{"formula": "Ca3 In1 P3", "sg": "Pnma", "xc": "DFT-r2SCAN", "energy of formation [eV per atom]": -1.16}
{"formula": "SrZnO2", "sg": "Pnma", "case": "electrons", "xc": "r2SCAN + spin-orbit coupling", "Seebeck coefficient at 900 K (doping 1e+18 per cm³) [μV/K]": -502, "Seebeck coefficient at 900 K (doping 1e+19 per cm³) [μV/K]": -306, "Seebeck coefficient at 900 K (doping 1e+20 per cm³) [μV/K]": -132}
{"formula": "Mg1 O4 W1", "sg": "P2/c", "case": "evaluated at temperature T = 300 K", "xc": "DFT-r2SCAN", "frequency below which heat is carried in 100 nm grains (50%) [cm-1]": 81, "frequency below which heat is carried in 100 nm grains (90%) [cm-1]": 306}
{"formula": "Ge1 Li2 Se4 Zn1", "sg": "Pc", "xc": "DFT-r2SCAN", "mean phonon frequency (Li) [cm-1]": 316, "mean phonon frequency (Zn) [cm-1]": 142, "mean phonon frequency (Ge) [cm-1]": 204, "mean phonon frequency (Se) [cm-1]": 140}